{"formula": "the gas-phase reaction HfCp(NMe2)3 + NH3 → HfCp(NH2)(NMe2)2 + HNMe2", "xc": "ωB97M(2)//PBE0-D3(BJ)", "remark": "not checked against measurements; the barrier from the reactants' complex may be much higher", "ΔH^‡ at 298 K for one step, referenced to isolated reactants [kJ mol⁻¹]": 30.0}
{"formula": "initially clean, siloxane-terminated α-quartz SiO2(0001) surface after adsorption of 4.9 HBr molecules per nm²", "case": "surface unit cell of 1.44 nm²", "xc": "r²SCAN+rVV10", "remark": "a rebuilt layer, which a real surface needn't reach", "E_VBM − E_vac for the upper half of the slab [eV]": -7.72, "E_CBM − E_vac for the slab's top half [eV]": -1.56}
{"formula": "diamond cubic silicon", "sg": "Fd-3m", "case": "O interstitial paired with a substitutional Au impurity, charge -1, Cs symmetry, local vibrational mode: the highest of 2, an asymmetric Si-O-Si stretch", "xc": "RPBE at r²SCAN's lattice", "harmonic mode frequency ω (64-site supercell, Brillouin zone sampled at one point) [1/cm]": 1056}
{"formula": "loss of one H atom from adsorbed CH3CH2CH2 to the surface, forming CH3CH2CH* and H*, on Si-terminated TaSi2(10-12)", "xc": "r²SCAN+rVV10//rev-vdW-DF2", "remark": "not checked against measurements", "reaction energy relative to isolated adsorbed species, without coadsorbate interactions [eV]": 0.18}
{"formula": "polar Pca2₁ ZrO2 containing La on 6.25% of cation sites together with compensating O-site vacancies on 1.56% of O sites", "case": "(001) film, in-plane biaxial strain -1%, a single quasi-random Zr30La2O63 configuration", "xc": "r²SCAN+rVV10", "volume/cation [Å^3]": 34.11, "average polar anion displacement relative to the fluorite structure [angstrom]": 0.285, "(σxx + σyy)/2 with z along the plane normal, tensile positive [GPa]": -4.2}
{"formula": "GaN (wurtzite), Sc content 8.33% of cation sites", "case": "(0001) film, equibiaxial strain +1%, one SQS realization (Ga44Sc4N48), single polarization domain", "xc": "DFT (LDA)", "remark": "not checked against measurements", "elastic stiffness C11 [GPa]": 326, "elastic stiffness C12 [GPa]": 128, "elastic stiffness C13 [GPa]": 107, "elastic stiffness C33 [GPa]": 335, "elastic stiffness C44 [GPa]": 91}
{"formula": "aqueous Si-Si cleavage reaction between HF and the Si(SiH3)(OH)F-SiH3 cluster model of silicon", "case": "3 additional explicit water molecules, 1 M etchant, associative mechanism", "xc": "ωB97M-V/C-PCM//B3LYP-D4", "remark": "this method missed its lab check; the change with temperature is unreliable", "log10 of the Eyring rate constant per bond (s⁻¹) at 80 °C and 1 M etchant": -1.7}
{"formula": "wurtzite GaN", "sg": "P63mc", "case": "Sb on Ga's site, charge +1, spin 1/2, about C3v symmetry, nucleus: Ga with 4 N at 1.93 to 1.96 Å, 1.96 Å from the atom with the most spin, mean of 3 alike", "xc": "DFT-HSE06", "remark": "the isotropic part lacks core polarization", "Fermi contact term for ⁶⁹Ga [MHz]": -14.3, "⁶⁹Ga anisotropic hyperfine parameter b (A∥ = a + 2b) [MHz]": 1.22}
{"formula": "octafluorocyclobutane adsorbed on hydroxylated monoclinic ZrO2(-111), with 4.5 bridging OH per nm²", "case": "adsorbed without dissociation, 0.75/nm²", "xc": "r²SCAN+rVV10", "adsorbate net charge from Bader analysis [e]": -0.04, "adsorption-induced vacuum level shift [eV]": -0.19}
{"formula": "Ir(111) clean surface", "case": "reaction AlMe2(OiPr) → AlMe(OiPr)* + Me* (dissociative adsorption), surface cell area 1.02 nm²", "xc": "rev-vdW-DF2//r²SCAN+rVV10", "remark": "not checked against measurements", "ΔE_ads before reaction (negative if bound) [eV]": -2.38, "E(product) − E(separated reactants) [eV]": -2.32, "reaction energy at the most stable site found, from separated reactants to product [eV]": -2.61}
{"formula": "RuO3(OH)(a) + H(a) → RuO3(a) + H2O(a) on CsCl-type RuSi(110) (Ru/Si-terminated)", "xc": "harmonic transition-state theory on rev-vdW-DF2", "remark": "this method missed its lab check on barriers; the saddle is only one stage's, and another may be higher; DFT didn't follow the whole path; a reactant or product has no intact minimum", "log₁₀(k1/s⁻¹), forward step, per site with θ = 1 for each adsorbed reactant, T = 200 °C": -6.0, "log₁₀(k1/s⁻¹), forward step, per site with θ = 1 for each adsorbed reactant, T = 300 °C": -2.6, "log₁₀(k1/s⁻¹), forward step, per site with θ = 1 for each adsorbed reactant, T = 400 °C": -0.2}
{"formula": "NH/Rh(211)", "case": "1.07 nm² surface supercell", "xc": "rev-vdW-DF2", "mean formation energy per adsorbate at 0.9 per nm², against NH3(g) and H2(g) [eV]": -0.24, "mean formation energy per adsorbate at 3.7 per nm², against NH3(g) and H2(g) [eV]": -0.18, "mean formation energy per adsorbate at 5.6 per nm², against NH3(g) and H2(g) [eV]": -0.12, "mean formation energy per adsorbate at 7.5 per nm², against NH3(g) and H2(g) [eV]": 0.04, "mean formation energy per adsorbate at 9.4 per nm², against NH3(g) and H2(g) [eV]": 0.18, "mean formation energy per adsorbate at 11.2 per nm², against NH3(g) and H2(g) [eV]": 0.32}